Task: estimate the HSE06 on r²SCAN geometries result for an O atom (bonded to 1 In, 1 Ga and 1 Zn; 2.54 Å from the defect) at interstitial H (charge -1; as H on metal; nearest metals Zn at 1.7 Å, In at 1.8 Å, In at 2.8 Å, Ga at 3.3 Å and Zn at 3.5 Å) in a-InGaZnO4 model prepared by cooling at 3 K/ps (remark: such values missed their lab check; a learned potential made the glass; usually not the lowest form at this charge).
Answer: quadrupole coupling C_Q of ¹⁷O 5.79 MHz

Task: estimate the DFT-r2SCAN result for the H_i–As_N pair in GaN (in the q = +1 charge state) (remark: such values missed their lab check).
Answer: initial-state N 1s binding-energy shift from the perfect crystal (one atom 2.2 Å from the defect's centre) 0.94 eV, initial-state N 1s binding-energy shift from the perfect crystal (mean over 2 atoms 2.9 Å from the defect's centre) 0.38 eV, initial-state N 1s binding-energy shift from the perfect crystal (mean over 2 atoms 3.0 Å from the defect's centre) 0.61 eV, initial-state N 1s binding-energy shift from the perfect crystal (one atom 3.5 Å from the defect's centre) 0.34 eV and initial-state N 1s binding-energy shift from the perfect crystal (one atom 4.2 Å from the defect's centre) 0.57 eV

Task: estimate the r²SCAN+rVV10 result for the removal of one surface atom as Ni(g) on S-covered NiAl(110) at a coverage of 8.7 S atoms/nm², starting from the clean surface (cell area 0.92 nm²) (remark: not checked against measurements; a rebuilt layer, which a real surface needn't reach; an upper bound).
Answer: removal energy (at the easiest site found, with any ligands taken from the surface) 5.22 eV

Q: What does r²SCAN+rVV10 give for Al(NMe2)3 adsorbed on a free monolayer of MoS2 (coverage 0.72 per nm², intact) (remark: not checked against measurements; counts from the monomer, though the vapour can be largely dimers)?
A: The adsorption energy (negative if bound) is -0.78 eV.

Q: What does PBE0-D3(BJ) give for the gas-phase reaction ScCp2(SiH3) → ScCp2 + SiH3 (remark: not checked against measurements)?
A: The bond dissociation enthalpy at 298 K is 237.5 kJ/mol and the reaction entropy at 298 K and 1 bar is 154 J/(mol K).

Task: estimate the rev-vdW-DF2 result for Sb in place of one Ru atom in the top plane of the Ru(0001) surface.
Answer: height of Sb above the clean surface's top atoms 0.46 Å, displacement of Sb from the lattice site 0.46 Å, distance from Sb to the nearest Ru 2.83 Å, Bader charge of Sb 0.14 e and largest displacement of a host atom 0.09 Å

Q: What does r²SCAN on HSE06 geometries give for Cu_Ti in rutile TiO2 (space group P4_2/mnm) (charge -1, spin 1, about D2h symmetry, nucleus: O with 2 Ti at 1.91 to 1.92 Å and 1 Cu at 1.99 Å, 1.99 Å from the atom with the most spin, mean of 2 alike) (remark: in a test radical the isotropic part was over 25% off the all-electron value)?
A: The isotropic ¹⁷O hyperfine coupling a is -32.4 MHz and the axial ¹⁷O hyperfine coupling b (A∥ = a + 2b) is -9.42 MHz.

Q: What does DFT-HSE06 give for Mo_Pb in rhombohedral TiZrPb2O6 (space group R3m) (lattice site of multiplicity 3 and Wyckoff letter a, bonded to 9 O, bond lengths averaging 2.77 Å) (remark: a lower state may be missing; less sure for a partly filled d or f shell; the host's gap is unsure)?
A: The transition level above valence band (-1/-2) is 3.30 eV and the transition level below conduction band (-1/-2) is 0.62 eV.

Task: estimate the detailed balance with unit sticking on optB88-vdW//rev-vdW-DF2 result for Al(EtCp)I2 adsorbed on Al/Ir-terminated IrAl(110) (remark: the same calculation in rev-vdW-DF2 missed its lab check on binding energies).
Answer: log10 of the desorption rate constant in s⁻¹ (200 °C) -16.6, log10 of the desorption rate constant in s⁻¹ (300 °C) -10.3 and log10 of the desorption rate constant in s⁻¹ (400 °C) -5.9

Task: estimate the r²SCAN+rVV10 result for the reaction Sn (adatom) + Sb (top layer) → Sn (top layer) + Sb (adatom) (incorporation of an adatom) on clean Si(001)-2×1, with its top layer of Sb (simulation cell of area 2.36 nm²) (remark: not checked against measurements; includes a rearrangement of the surface).
Answer: incorporation energy (negative if favourable) 0.63 eV

Q: What does PBEsol + Boltzmann transport give for cubic InAuLi2 (space group F-43m) (remark: the same calculation in r2SCAN missed its lab check)?
A: The phonon-limited resistivity at 295 K is 8.70 μΩ cm, the phonon-limited resistivity at 373 K is 11.2 μΩ cm and the phonon-limited resistivity at 673 K is 20.6 μΩ cm.

Task: estimate the DFT-PBEsol result for tetragonal (P42/nmc) Hf0.5Zr0.5O2 with Ti on 12.5% of the cation sites (clamped to the polar phase's (111) plane at 0% biaxial strain, in its own lowest orientation, one quasi-random Hf14Zr14Ti4O64 cell) (remark: not checked against measurements; the tetragonal cell is distorted, and is tetragonal only on average).
Answer: mean optical permittivity 5.51

Task: estimate the transition-state theory on ωB97M-V//r²SCAN+rVV10 result for 1,3-diisopropylimidazol-2-ylidene adsorbed on amorphous SiO2 with 4.1 OH per nm² (1.45 nm² cell) (remark: not checked against measurements; one patch of a glass that a learned potential made; the slab has a lower form).
Answer: Arrhenius activation energy of molecular desorption (250 °C) 1.51 eV, log10 of the rate constant of molecular desorption in s⁻¹ (150 °C) 0.3, log10 of the rate constant of molecular desorption in s⁻¹ (250 °C) 3.8, log10 of the rate constant of molecular desorption in s⁻¹ (350 °C) 6.1 and log10 of the rate constant of molecular desorption in s⁻¹ (450 °C) 7.8

Task: estimate the DFT-HSE06 result for Ru_Ge in α-quartz GeO2.
Answer: emission width at 300 K (electron capture at charge +1) 0.74 eV

Task: estimate the r²SCAN+rVV10//rev-vdW-DF2 result for the decomposition of adsorbed Ta(N(CH3)2)(NH2) to adsorbed Ta(NH2) and N(CH3)2 on the nitrogen-terminated (10-11) surface of ε-TaN (remark: the same calculation in rev-vdW-DF2 missed its lab check).
Answer: activation barrier from the adsorbed reactant 1.12 eV

Q: What does rev-vdW-DF2 give for Rh(EtCp)(cod) adsorbed on Rh(211) (cod: 1,5-cyclooctadiene) (remark: some starts fell apart, so it may be short-lived)?
A: The zero-point energy change on adsorption is -0.18 eV, the net Bader charge on the adsorbate is -0.21 e, the work function change on adsorption (one adsorbate per 1.78 nm²) is -0.96 eV and the highest harmonic wavenumber of the adsorbate is 3024 cm-1.

Task: estimate the DD-PBE0 result for fluorine substituting for oxygen in amorphous indium gallium zinc oxide (In:Ga:Zn = 2:1:1) (for E_F at the conduction band minimum and ½F2 and ½O2 reservoirs, at the oxygen site formerly bound to zinc at 1.91 and 1.95 Å and indium at 2.18 and 2.28 Å) (remark: a learned potential made the glass; not checked against measurements; one site in one model; includes a lasting rearrangement of the glass).
Answer: formation energy (charge -1) 0.96 eV

Q: What does DFT (LDA) give for Pca2₁ Hf0.5Zr0.5O2 with Y on 6.25% and Ta on 6.25% of the cation sites (no applied stress, Hf14Zr14Y2Ta2O64 quasirandom supercell (one configuration), homogeneous reversal via polar-spacer layer interchange) (remark: not checked against measurements)?
A: The energy of the reversed state relative to the start, with the dopants left in place is -2.2 meV per formula unit and the spontaneous polarization (half the charge switched along c) is 56.1 μC/cm².

Q: What does ωB97M-V//ωB97X-D3(BJ) give for the entrance-channel complex of the gas-phase BCl3 + SiH3 → BCl2 + SiH3Cl abstraction (2S+1 = 2) (remark: not checked against measurements)?
A: The enthalpy at 298 K relative to the separated reactants is -22.6 kJ/mol.

Task: estimate the DFT-r2SCAN result for Ge_Si in orthorhombic Si2CN4 (space group Aea2) (remark: this charge state isn't settled).
Answer: distance from the Ge atom to its nearest neighbour, N (charge +1) 1.81 Å, displacement of the Ge atom from the lattice site (charge +1) 0.04 Å, distance from the Ge atom to its nearest neighbour, N (charge -2) 2.01 Å and displacement of the Ge atom from the lattice site (charge -2) 0.56 Å

Q: What does LAK on r²SCAN geometries give for an O atom (bonded to 3 In and 2 Zn; to 3 In and 1 Zn without the defect; 2.42 Å from the defect) at an O vacancy holding one H (charge -1; as H on metal; the missing O was bonded to 1 In and 3 Zn; nearest metals Zn at 1.6 Å, Zn at 1.8 Å, In at 2.0 Å, Zn at 2.2 Å and Zn at 3.1 Å) in amorphous In-Ga-Zn oxide (In:Ga:Zn = 5:1:6) (remark: such values missed their lab check; a learned potential made the glass; it may ionize in a larger cell; metals trap two of the electrons, and in HSE06 such forms are almost never as stable as charge +1)?
A: The quadrupole coupling C_Q of ¹⁷O is -1.57 MHz.

Q: What does r²SCAN-D4//ωB97X-D3(BJ) give for the gas-phase dissociative ionization e⁻ + TiMeF3 → TiMeF2⁺ + F + 2 e⁻ (remark: not checked against measurements)?
A: The thermochemical threshold energy at 0 K is 14.35 eV.

Task: estimate the LAK + Boltzmann transport with a constant mean free path result for CaZn2Ge2 (space group I4/mmm) (r2SCAN structure) (remark: not checked against measurements).
Answer: transverse orbital magnetoresistance Δρ/ρ (averaged over three axes, with field times mean free path at 100 T nm) 3.2 %, transverse orbital magnetoresistance Δρ/ρ (averaged over three axes, with field times mean free path at 1000 T nm) 77 %, longitudinal orbital magnetoresistance Δρ/ρ (averaged over three axes, with field times mean free path at 100 T nm) 1.5 % and longitudinal orbital magnetoresistance Δρ/ρ (averaged over three axes, with field times mean free path at 1000 T nm) 18 %

Q: What does RPBE//r²SCAN+rVV10 give for AlN(10-10), with one F on each top Al and one H on each top N, after replacing 3.2 N per nm² by 3 F each (cell area 0.93 nm²) (remark: a rebuilt layer, which a real surface needn't reach)?
A: The shift of the vacuum level from the unmodified surface (against the potential deep in the slab) is 1.11 eV.